First-principles data

- rhombohedral CdBe3S3Se (11-20) in R3m, #160, 7.2 Å slab: HSE03 valence band maximum below the vacuum level 6.1 eV